{"formula": "Co4Be16Al3", "sg": "P-43m, #215", "xc": "r2SCAN", "magnetic moment per atom [μB/atom]": 0.00}
{"formula": "Lu3TaNb2O12", "sg": "C2/c, #15", "xc": "r2SCAN", "magnetic moment per atom [μB/atom]": 0.00}
{"formula": "SiAs2O7", "sg": "P63/m", "xc": "HSE06", "magnetic moment per atom [μB/atom]": 0.00}
{"formula": "monoclinic CaSi2O5", "xc": "r2SCAN", "magnetic moment per atom [μB/atom]": 0.00}
{"formula": "ScHfTe3", "sg": "R-3, #148", "xc": "r2SCAN", "magnetic moment per atom [μB/atom]": 0.00}
{"formula": "(SF3)(BF4)", "sg": "R3m, #160", "xc": "r2SCAN+rVV10", "magnetic moment per atom [μB/atom]": 0.00}
{"formula": "ZnGa2ON2", "sg": "P3m1, #156", "xc": "HSE06", "magnetic moment per atom [μB/atom]": 0.00}
{"formula": "CoIrSb6", "sg": "Pmmn", "xc": "r2SCAN", "magnetic moment per atom [μB/atom]": 0.00}
{"formula": "Cs3RbPb2Ge2", "sg": "C2, #5", "xc": "r2SCAN+rVV10", "magnetic moment per atom [μB/atom]": 0.00}
{"formula": "Sc2VB4N", "sg": "R-3m, #166", "xc": "r2SCAN", "magnetic moment per atom [μB/atom]": 0.00}
{"formula": "Sc2SnN", "sg": "P-3m1, #164", "xc": "r2SCAN", "magnetic moment per atom [μB/atom]": 0.00}
{"formula": "KNbWO6", "sg": "P2, #3", "xc": "r2SCAN+U", "magnetic moment per atom [μB/atom]": 0.00}
{"formula": "Rb8AuIn11", "sg": "R-3c, #167", "xc": "r2SCANh", "magnetic moment per atom [μB/atom]": 0.00}
{"formula": "Ga7N6", "sg": "P3m1, #156", "xc": "r2SCAN", "magnetic moment per atom [μB/atom]": 0.00}
{"formula": "InAl2Sb3", "sg": "Cmc2_1, #36", "xc": "r2SCAN+rVV10", "magnetic moment per atom [μB/atom]": 0.00}
{"formula": "Sc2Zr5B12N", "sg": "R-3m, #166", "xc": "r2SCAN", "magnetic moment per atom [μB/atom]": 0.00}